Q: What does hybrid DFT (HSE06) give for a neutral S vacancy in NbW3S2Se6 [Imm2] (24-atom cell) (remark: doubtful: the average over energy may be far from the value at the Fermi level itself, and can even change the other way)?
A: The density of states within about 0.4 eV of the Fermi level is 0.106 states/eV per atom.

Task: estimate the DFT (r2SCAN) result for intermetallic Pt$_2$Pd$_2$Ni$_5$(100) surface [C2/m] (10.4 Å film).
Answer: work function 4.6 eV

Q: What does optB88-vdW give for a (010) slab of scandium indium nitride ScIn$_4$N$_5$ [Cm] (5.3 Å film) (remark: doubtful: it includes the strain energy of another functional's geometry)?
A: The surface energy is 1.6 J/m2.

Q: What does DFT-PBEsol give for the neutral In vacancy (site 2 of 3) in intermetallic Rh$_5$In$_7$ [I4mm] (36-atom cell, Rh-rich)?
A: The formation energy is 1.9 eV.

Task: estimate the AM05 result for D019 Ti$_3$Sn.
Answer: density of states within about 0.4 eV of the Fermi level 1.231 states/eV per atom

Q: What does hybrid DFT (HSE06) give for a (11-20) slab of lutetium bismuth oxide LuBiO$_2$ [R-3m] (6.8 Å film) (remark: doubtful)?
A: The ionization energy is 2.9 eV.

Task: estimate the DFT-PBEsol result for a (010) slab of yttrium tungsten oxide YWO$_4$ [Cmmm] (3.4 Å film) (remark: doubtful).
Answer: work function 3.5 eV

Task: estimate the PET-OMAD-S (machine-learned potential) result for the (010) surface of GaAlBAs3 [Cm] (3.8 Å film).
Answer: surface energy 0.6 J/m2

Q: What does DFT (r2SCAN) give for intermetallic Fe$_3$Pt$_4$Ni$_2$(100) surface [C2/m] (11.8 Å film)?
A: The work function is 4.6 eV.

Q: What does DFT (r2SCAN) give for a (010) slab of zirconium vanadium nitride Zr$_2$VN$_3$ [Immm] (6.7 Å film) (remark: doubtful)?
A: The work function is 2.4 eV.

Task: estimate the DFT-PBEsol result for a (10-10) slab of rubidium gold chloride Rb$_2$AuCl [R-3m] (5.4 Å film).
Answer: surface energy 0.2 J/m2

Task: estimate the MS1 result for HfScMn4Al8 [P4/mmm].
Answer: calculated band gap 0.0 eV

Task: estimate the GAM result for an Ag-for-Ta substitution in tantalum sulfide TaS$_2$ [R-3m] (1 in 8).
Answer: density of states within about 0.4 eV of the Fermi level 0.466 states/eV per atom

Q: What does r2SCAN+D3(BJ) give for an Ag-for-vanadium substitution in 1T-VSe$_2$ [P-3m1] (1 in 9)?
A: The density of states within about 0.4 eV of the Fermi level is 0.497 states/eV per atom, the spin polarisation near the Fermi level is 49.91 %, the net spin moment of the cell is 8.337 μB and the largest spin moment on one atom is 1.417 μB.

Q: What does DFT-PBEsol give for a Sb-for-Cu substitution in strontium copper oxide SrCu$_3$O$_4$ [Pm-3n] (1 in 12)?
A: The substitution energy is -0.6 eV.

Task: estimate the vdW-DF2 result for the neutral Mn vacancy in lithium manganese zirconium selenide Li$_2$MnZrSe$_4$ [P2/m] (32-atom cell) (remark: not the ground state).
Answer: density of states within about 0.4 eV of the Fermi level 0.183 states/eV per atom, spin polarisation near the Fermi level 86.49 %, net spin moment of the cell 12.99 μB and largest spin moment on one atom 4.039 μB

Task: estimate the hybrid DFT (HSE06) result for WAs4 [C2/c].
Answer: calculated band gap 0.0 eV

Task: estimate the DFT-PBEsol result for a (100)-cut slab of intermetallic CaZn$_2$GaAl (about 10 Å thick ({100} on the underlying tetragonal axes)).
Answer: density of states within about 0.2 eV of the Fermi level 0.407 states/eV per atom

Task: estimate the hybrid DFT (HSE06) result for intermetallic Mg$_3$RhCu$_2$In$_3$(10-10) surface [P-62m] (6.6 Å film).
Answer: density of states within about 0.2 eV of the Fermi level 0.347 states/eV per atom

Task: estimate the DFT (r2SCAN) result for Cl substituting for O in CaLa2O4 [Fd-3m] (1 in 16).
Answer: net spin moment of the cell 1 μB and largest spin moment on one atom 0.097 μB

Experiment gives Al0.5In0.5N (alloy, wurtzite, P63mc) an optical gap of 2.56 eV (film, sputtered on sapphire, degenerate n-type 10^20-10^21 cm-3, Burstein-Moss shifted).
Task: estimate the DFT (r2SCAN) result for a C-for-N substitution (site 3 of 8) in indium aluminum nitride InAlN$_2$ [Pm] (1 in 16).
Answer: calculated widest gap near the Fermi level 0.782 eV and calculated gap between filled and empty levels 0.412 eV

Task: estimate the DFT (r2SCAN) result for a (100) slab of niobium vanadium nitride NbVN$_2$ [Imm2] (7.1 Å film).
Answer: calculated band gap 0.0 eV

Q: What does DFT-PBEsol give for intermetallic Zr$_2$Pd$_2$Au(001) surface [Cmcm] (7.3 Å film)?
A: The work function is 4.1 eV.

Task: estimate the hybrid DFT (HSE06) result for Ge substituting for Sn in ZnAl2SnO6 [R3] (1 in 4).
Answer: calculated widest gap near the Fermi level 4.857 eV and calculated gap between filled and empty levels 4.857 eV

Task: estimate the rVV10 result for ScSbSe$_3$ [R3m].
Answer: hole mass (harmonic mean over directions) 0.578 m_e

Q: What does hybrid DFT (HSE06) give for a neutral Al-on-Sc antisite in yttrium scandium aluminum nitride YSc$_2$AlN$_4$ [R-3m] (32-atom cell, from the pure elements) (remark: doubtful: it includes the strain energy of another functional's geometry)?
A: The formation energy is 2.4 eV.

In experiments on undoped ZnGa2Se4 (defect chalcopyrite, I-4), the band gap is 2.2 eV (298 K, approximate).
Task: estimate the hybrid DFT (HSE06) result for a Bi-for-Zn substitution in defect chalcopyrite ZnGa$_2$Se$_4$ [I-4] (1 in 5).
Answer: calculated widest gap near the Fermi level 1.617 eV, calculated gap between filled and empty levels 0.525 eV, net spin moment of the cell 1 μB and largest spin moment on one atom 0.293 μB

Q: What does optB88-vdW give for intermetallic MgIr$_2$In(110) surface [Fm-3m] (4.5 Å film) (remark: doubtful)?
A: The density of states within about 0.2 eV of the Fermi level is 0.982 states/eV per atom.

Q: What does SCAN+rVV10 give for the neutral Sc vacancy in scandium gallium aluminum nitride ScGaAl$_2$N$_4$ [Cmmm] (32-atom cell)?
A: The net spin moment of the cell is 2.953 μB and the largest spin moment on one atom is 0.347 μB.

Task: estimate the DFT-PBEsol result for AgCuGa2TeSe3 [P1] (remark: doubtful: the gap is so narrow that the bands may be crossed or inverted).
Answer: calculated band gap 0.1 eV

Q: What does HSEsol give for the neutral Mg vacancy (8-fold site) in intermetallic Mg$_4$Rh$_2$AuCu [R-3m] (32-atom cell)?
A: The density of states within about 0.4 eV of the Fermi level is 0.302 states/eV per atom.

Task: estimate the DFT (r2SCAN) result for intermetallic Sr$_3$Bi$_2$(11-20) surface [P-3m1] (11.2 Å film).
Answer: surface energy 0.5 J/m2